crystal; system; functional; shortest Rh-Rh bond distance [Å]; maximum bond distance r_max(Rh–Rh) [Å]; Rh(surface)-N(adsorbate) bond distance [Å]
uncovered (111) face of rhodium; "surface Rh atom (bonded to 9 Rh, and to N of the adsorbate; 0.2 Å above the adsorbate-free surface's top heavy atom) beside intact adsorbed NMe3, coverage 1.01 per nm²"; r2SCAN+rVV10; 2.70; 2.76; 2.20